Calculated properties

crystal & system & functional & remark & reaction energy (from the separated reactants to the adsorbed products, with the surface annealed) [eV] \\
\hline
clean Ru(0001) & reaction acetone → C3H5O* + H* (by C-H scission), surface cell area 1.01 nm² & RPBE//r2SCAN+rVV10 & not checked against measurements & -0.17 \\